{"compound": "MgAgIn2", "space_group": "I4/mmm, No. 139", "method": "DFT-r2SCAN", "unscreened plasma energy of the conduction electrons [eV]": 7.51, "smallest principal Drude plasma energy ħω_p [eV]": 6.65, "lowest plasmon frequency [eV]": 10.50, "plasmonic FOM (−Re ε/Im ε) at 633 nm": 1.7, "percentage of solar radiation absorbed by an opaque slab [%]": 15, "luminous transmittance of a 10 nm thick film [%]": 16}
{"compound": "La2NiAgC", "space_group": "P4/mmm, No. 123", "method": "DFT-r2SCAN", "unscreened plasma energy of the conduction electrons [eV]": 4.15, "smallest principal Drude plasma energy ħω_p [eV]": 3.48, "lowest plasmon frequency [eV]": 9.42, "plasmonic FOM (−Re ε/Im ε) at 633 nm": 0.00, "percentage of solar radiation absorbed by an opaque slab [%]": 45, "luminous transmittance of a 10 nm thick film [%]": 31}